According to ωB97X-D3(BJ), the gas-phase protolysis Si(CH3)3(OCH3) + CH3OH → Si(CH3)2(OCH3)2 + CH4 has a Si-O distance (new bond in the first product) of 1.65 Å, a Si-O Mayer bond order (new bond in the first product) of 1.15, a Hirshfeld charge on the Si in the first product of 0.47 e, a H-C distance (new bond in the second product) of 1.10 Å and a H-C Mayer bond order (new bond in the second product) of 1.00.
At the rev-vdW-DF2//r2SCAN+rVV10 level, RuO4/GaN(0001) with OH and H2O on the top-layer Ga atoms in a 3:1 ratio (adsorbed without dissociation, 0.95/nm²) (remark: not checked against measurements; the slab has an unscreened polarization field; the surface is metastable, as it has a lower form) shows an adsorption energy (negative if bound) of -0.31 eV.
According to r2SCAN + one-dimensional multiphonon theory with HSE06 coupling, a pair made of a C-on-Al substitution and a vacant O site in α-Al2O3 (space group R-3c) (total magnetic moment 0 μB for q = +1 and 1 μB for q = 0, metastable configuration at q = +1) (remark: it has rearranged away from the named sites; one charge is never the lowest (negative U); such values missed their lab check badly, and real capture can be far faster) has a direct multiphonon capture cross-section at 300 K (hole capture at charge 0) of 6.1e-18 cm².
According to harmonic transition-state theory on RPBE//rev-vdW-DF2, the reaction NiCp2* → Ni(cyclo[CCHCHCHCH])(Cp)* + H* on Ni/Si-terminated NiSi(010) (axes b < a < c) (remark: may include a sideways shift of the top layer, which this method favours) has a log10 of the forward rate constant in s⁻¹ (200 °C) of 2.6, a log10 of the forward rate constant in s⁻¹ (300 °C) of 4.4, a log10 of the forward rate constant in s⁻¹ (400 °C) of 5.7 and a log10 of the reaction probability per collision from the gas (300 °C) of -7.0.
According to HSE06, Mn on In's site in zinc-blende InP (space group F-43m) (charge -1, spin 5/2, about Td symmetry, nucleus: In with 4 P at 2.55 to 2.56 Å, 7.22 Å from the atom with the most spin, mean of 12 alike) has a net spin on the atom (in its Voronoi cell) of 0.000 electrons.
According to DD-PBE0 on HSE06 geometries, a pair made of an Al-on-La substitution and an Y-on-La substitution in A-La2O3 (charge -1, spin 1/2, about Cs symmetry, nucleus: Y with 7 O at 2.20 to 2.99 Å and 1 Al at 3.19 Å, part of the defect and with the most spin) (remark: the isotropic part lacks core polarization) has an isotropic ⁸⁹Y hyperfine coupling a of -8.40 MHz and an axial ⁸⁹Y hyperfine coupling b (A∥ = a + 2b) of -1.17 MHz.
At the TASK on r2SCAN+rVV10 geometries level, 2H-MoS2 (P63/mmc) with Sb on 1% of the S sites (3.7×10²⁰ cm⁻³) (bulk layered crystal, periodic array of neutral dopants, at the undoped r2SCAN+rVV10 lattice, no spin-orbit coupling) (remark: not checked against measurements) shows a Fermi level below the valence band edge of 0.231 eV and a Fermi level below the conduction band edge of 1.411 eV.
At the r2SCAN level, a Zn atom (bonded to 4 O; to 5 O without the defect; 2.55 Å from the defect) at an O vacancy (charge +2; the missing O was bonded to 2 In and 2 Zn; nearest metals Zn at 2.2 Å, In at 2.2 Å, Zn at 2.6 Å, In at 2.6 Å and Ga at 3.3 Å) in In-Ga-Zn oxide (amorphous, 5:1:6 metal atomic ratio) (remark: such values missed their lab check; a learned potential made the glass) shows a quadrupole coupling C_Q of ⁶⁷Zn of 13.3 MHz and a field-gradient asymmetry η of 0.75.
According to r2SCAN, Mg impurity in Al3Ni2 (space group P-3m1) (chemical potentials bounded by the elemental phases or spontaneous vacancy formation, competing compounds not considered) (remark: this method missed its lab check; this route is in doubt) has an equilibrium activation energy of diffusion by Ni vacancies, from its most stable site (Ni-rich) of 6.64 eV, an equilibrium activation energy of diffusion by Al vacancies, from its most stable site (Ni-rich) of 2.91 eV, an equilibrium activation energy of diffusion by Ni vacancies, from its most stable site (Al-rich) of 2.43 eV and an equilibrium activation energy of diffusion by Al vacancies, from its most stable site (Al-rich) of 4.02 eV.
At the r2SCAN on HSE06 geometries level, In on Sn's site next to Sb on Sn's site in rutile SnO2 (space group P42/mnm) (charge +1, spin 1/2, about Cs symmetry, nucleus: Sb with 6 O at 1.96 to 2.01 Å, part of the defect, 5.08 Å from the atom with the most spin) (remark: the isotropic part lacks core polarization; in a test radical the isotropic part was over 25% off the all-electron value) shows an isotropic ¹²¹Sb hyperfine coupling a of -2.52 MHz and an axial ¹²¹Sb hyperfine coupling b (A∥ = a + 2b) of 0.12 MHz.
According to PBEsol, a kink in the [1-11]-oriented step on the (110) surface of AlNi (space group Pm-3m) (no reconstruction, vicinal (6 5 -2) cell with kinks every 8.3 Å along the step and 7.7 Å terraces, kink holding 0.5 more Al atoms than bulk plus terraces, Ni with coordination number 11 at a 2.98 Å cutoff) has an outward displacement from the bulk site (normal to the vicinal surface) of 0.00 Å, a mean change in its bond lengths from the bulk of -0.3 % and a centre of its occupied d states (relative to the Fermi level) of -2.18 eV.
At the PBEsol on HSE06 geometries level, a Co-on-Al substitution in wurtzite AlN (space group P63mc) (charge 0, spin 2, about Cs symmetry, nucleus: Al with 4 N at 1.88 to 1.90 Å, 3.12 Å from the atom with the most spin, mean of 2 alike) (remark: not a gapped ground state in this method) shows a quadrupole coupling eQVzz/h of ²⁷Al of 1.33 MHz and a net spin on the atom (in its Voronoi cell) of 0.013 electrons.
According to r2SCAN, a Cu-on-In substitution in ordered In0.5Al0.5P (space group P-4m2) (remark: the spin is unsure) has a unpaired electrons (charge 0) of 2, a unpaired electrons (charge -1) of 1, a unpaired electrons (charge -2) of 0.0 and a local moment on the Cu atom (charge 0, in its PAW sphere) of 0.38 μB.
At the harmonic transition-state theory on r2SCAN+rVV10//rev-vdW-DF2 level, the reaction HCOOH* → CHOH* + O* on Rh(111) precovered with 1.3 hfac per nm² (1.57 nm² cell, hfac: hexafluoroacetylacetonate) (remark: the same calculation in rev-vdW-DF2 missed its lab check on clean surfaces' barriers; the barrier may be too high, as the path starts above the reactants' lowest state; any barrier to entering the layer is left out; the slab's lower magnetic state isn't used) shows a log10 of the reaction probability per collision from the gas (300 °C, if the layer doesn't block it) of -4.4.
At the r2SCAN level, a Ga atom (bonded to 4 O; 2.46 Å from the defect) at an O vacancy holding two H (charge +2; as one H on metal and a hydroxyl; the missing O was bonded to 2 Ga and 1 Zn; nearest metals Ga at 1.9 Å, Ga at 1.9 Å, Ga at 2.9 Å, Zn at 3.0 Å and Zn at 3.3 Å) in amorphous Ga-Zn-O with Ga:Zn = 1:2 (remark: not checked against measurements; a learned potential made the glass; without the cell's charged background, about 0.2 eV higher per unit of positive charge; with the core hole its sign may differ) shows an initial-state Ga 1s binding-energy shift (relative to its element's mean in the defect-free film) of 0.34 eV and an initial-state Ga 1s binding-energy shift (relative to the same atom without the defect) of 0.23 eV.
According to LAK with a full core hole on r2SCAN geometries, an O atom (of a hydroxyl; neighbours Zn at 2.12 Å (which has 4 O), In at 2.29 Å (5 O), In at 2.60 Å (6 O); H at 0.986 Å; 0.99 Å from the defect) at interstitial H (charge +1; as a hydroxyl; nearest metals Zn at 2.6 Å, Zn at 2.6 Å, In at 2.8 Å, In at 2.9 Å and Ga at 3.2 Å) in low-density amorphous InGaZnO4 (5.24 g/cm³) (smeared by 1 eV, energy axis anchored to the peak position measured for ZnO) (remark: not checked against measurements; a learned potential made the glass) has a peak cross-section of the O K-edge absorption (1st of 2 peaks) of 1.04 Mb and a peak cross-section of the O K-edge absorption (2nd of 2 peaks) of 1.18 Mb.
According to r2SCAN+rVV10, the etch step (*O)2SiF2 + CH3F(g) → (*O)SiF3 + *OCH3 (CH3F breaking the Si-O back bond; once the site has reacted with 1 HF) on a-SiO2 with 4.1 F atoms/nm² (Si site with initial bond lengths Si-F 1.56, 1.57 Å and Si-O 1.60, 1.60 Å, breaking the 1.60 Å bond, 1.45 nm² cell) (remark: one edge is a state of the slab's back; one patch of a glass that a learned potential made; one site of one small amorphous model; the surface is metastable, as it has a lower form) has a computed gap of the thin slab with its surface states (before the step) of 6.51 eV, a computed gap of the thin slab with its surface states (at the transition state) of 3.13 eV and a computed gap of the thin slab with its surface states (with the products adsorbed) of 6.18 eV.
At the r2SCAN on HSE06 geometries level, a Ni-on-Ti substitution in anatase O2Ti (space group I41/amd) (charge +1, spin 1/2, about Cs symmetry, nucleus: O with 3 Ti at 1.92 to 2.00 Å, 2.74 Å from the atom with the most spin, mean of 2 alike) (remark: a lower, rearranged state exists) shows a quadrupole coupling eQVzz/h of ¹⁷O of -1.01 MHz and a net spin on the atom (in its Voronoi cell) of 0.039 electrons.
According to rev-vdW-DF2, the reaction Ru(cymene)(chd)* + O* → Ru(cyclo[C(CH(CH3)2)CHCHC(CH2)CHCH])(chd)* + OH* on Ru(0001) precovered with 7.5 O per nm² (1.59 nm² cell, chd: 1,3-cyclohexadiene, cymene: p-cymene) has a C-H distance in the transition state (breaking bond) of 1.36 Å, a H-O distance in the transition state (forming bond) of 1.29 Å, a magnitude of the transition state's imaginary frequency (rigid slab) of 1478 cm-1, a net Bader charge on the adsorbate in the transition state of -0.25 e and a zero-point correction to the forward barrier of -0.16 eV.
According to PBEsol, substitutional Ge (Pd site) at the 1/2⟨110⟩ dislocation of edge character in Pd (space group Fm-3m) (slip vector 1/2⟨110⟩ on (111), line sense along ⟨112⟩, one defect per 9.5 Å of dislocation length) has a distance from Ge to its nearest atom (in the bulk) of 2.71 Å and a Löwdin charge of Ge (in the bulk) of -0.33 e.
According to LAK on r2SCAN geometries, the O atom (of those within 4 Å) whose 1s level changes most at an O vacancy (charge 0) in amorphous In-Ga-Zn oxide (In:Ga:Zn = 1:1:4) (remark: such values missed their lab check; a learned potential made the glass; some sites may ionize in a larger cell; some sites include a lasting rearrangement of the glass) has a size of the quadrupole coupling C_Q of ¹⁷O (mean over 25 sites) of 2.73 MHz, a size of the quadrupole coupling C_Q of ¹⁷O (lowest of 25 sites) of 0.96 MHz, a size of the quadrupole coupling C_Q of ¹⁷O (highest of 25 sites) of 5.11 MHz, a scatter (1σ) of the size of the quadrupole coupling C_Q of ¹⁷O (over 25 sites) of 1.12 MHz, a size of the quadrupole coupling C_Q of ¹⁷O (mean over the 5 sites where it's bonded to 1 Ga and 3 Zn) of 2.20 MHz and a size of the quadrupole coupling C_Q of ¹⁷O (mean over the 3 sites where it's bonded to 2 In and 2 Zn) of 2.39 MHz.
At the ωB97X-D3(BJ) level, gaseous Mn(OH)(acac)⁻ (quintet, anion of: (acetylacetonato)(hydroxo)manganese) shows a zero-point energy of 3.327 eV.
At the CCSD(T)//ωB97X-D3(BJ) level, the gas-phase ligand-exchange reaction RhHCl2 + SiH4 → RhH2Cl + SiH3Cl (remark: not checked against measurements; a large T1 diagnostic) shows a reaction enthalpy at 298 K of -63.7 kJ/mol.
According to PBE0-D4//rev-vdW-DF2, the sublimation Fe2(StBu)2(NO)4(s) → Fe2(StBu)2(NO)4(g) (molecular solid, space group: C2/m, formula units per primitive cell: 1) (remark: the same calculation in rev-vdW-DF2 missed its lab check on differences between like compounds) has a static sublimation energy (no vibrations) of 109.8 kJ/mol, a sublimation enthalpy at 298 K of 104.2 kJ/mol and a D4 dispersion part of the static sublimation energy of 125.4 kJ/mol.
According to r2SCAN, an O atom (bonded to 3 Ga; 2.20 Å from the defect) at an O vacancy (charge 0; the missing O was bonded to 1 In and 2 Ga; nearest metals Ga at 1.5 Å, In at 1.8 Å, Ga at 2.3 Å, Ga at 3.2 Å and Ga at 3.4 Å) in amorphous In-Ga-O with In:Ga = 1:5 (remark: such values missed their lab check; a learned potential made the glass) has a quadrupole coupling C_Q of ¹⁷O of 5.03 MHz and a field-gradient asymmetry η of 0.33.
According to r2SCAN+rVV10, an isolated AlN(10-10) slab of 6 cation planes built from the P6_3mc wurtzite phase (3x2 cell, bare film, La-doped at 1 Al sites, cell area 92 Å², dopants at the surface cation sites) (remark: not checked against measurements) has a solution energy (taking up rock-salt LaN and giving off wurtzite AlN) of -1.291 eV per La and a change on doping in the vacuum-level step (face near the dopants minus far face) of -1.10 eV.
At the harmonic transition-state theory on r2SCAN+rVV10//rev-vdW-DF2 level, the reaction Al(acac)I2* → Al(acac)I* + I* on Al/Cu-terminated η2-CuAl(001) (axes b < c < a) (acac: acetylacetonate) (remark: the same calculation in rev-vdW-DF2 missed its lab check on barriers) shows a log10 of the forward rate constant in s⁻¹ (200 °C) of 11.4, a log10 of the forward rate constant in s⁻¹ (300 °C) of 11.5, a log10 of the forward rate constant in s⁻¹ (400 °C) of 11.7, a log10 of the backward rate constant in s⁻¹ (300 °C, per site at unit coverages) of 6.3 and a log10 of the reaction probability per collision from the gas (300 °C) of 0.0.
At the r2SCAN level, an In atom (bonded to 6 O; 3.95 Å from the defect) at an O vacancy (charge +2; the missing O was bonded to 1 In and 2 Ga; nearest metals Ga at 2.1 Å, In at 2.1 Å, Ga at 2.6 Å, Ga at 3.0 Å and In at 3.5 Å) in In-Ga-Zn oxide (amorphous, 1:4:1 metal atomic ratio) (remark: such values missed their lab check, which had only other elements; a learned potential made the glass) shows a quadrupole coupling C_Q of ¹¹⁵In of -130 MHz and a field-gradient asymmetry η of 0.51.
At the LDA level, (Zn, Ge) co-doped layered hexagonal GaN with 8.33% Zn and 8.33% Ge on the cation sites, layers held flat (zero pressure, one Ga40Zn4Ge4N48 SQS) (remark: the same calculation in HSE06 missed its lab check) shows a computed band gap (counting any defect levels) of 1.37 eV.
At the r2SCAN+rVV10 level, layered hexagonal (held flat) Al0.67Sc0.33N with Zn on 8.33% of the cation sites and Ti on 8.33% of the cation sites (stress-free, one quasi-random Al24Sc16Ti4Zn4N48 cell) (remark: not checked against measurements) shows an energy relative to the wurtzite phase of 43.0 meV per formula unit.
At the LAK ΔSCF on r2SCAN geometries level, a Hf atom (bonded to 6 O at 2.04 to 2.47 Å and 1 H at 2.05 Å; bonded to the added H; 2.9 Å into the monoclinic HfO2(001) from the electrode's outer plane) at interstitial H (1.8 Å into the monoclinic HfO2(001) from the electrode's outer plane) in a stack of Ti3AlC(001)/m-HfO2(001)/Ti3AlC(001) MIM structure (remark: atoms' shifts narrowly missed their lab check; one small model of the interface; the stack's own moments are left out; a final state screened by an electron from the metal, up to 1 eV under the poorly screened one; the oxide's binding energies are probably too high) shows a difference of the Hf 4f binding energy from that of gaseous HfF4 (the solid's counted from the Fermi level, and the gas's from the vacuum level) of -8.44 eV.
According to r2SCAN, a polar-face SiO2/4H-SiC structure with one C atom near the interface replaced by N (4H-SiC(0001)/SiO2, Si face, interface 1, 3.9 Å inside the SiC, site coordination 4 Si) (remark: one site in one model; a charge may be bound only by the small cell; the same calculation in HSE06 missed its lab check) has an effective correlation energy U (charge 0) of -0.16 eV.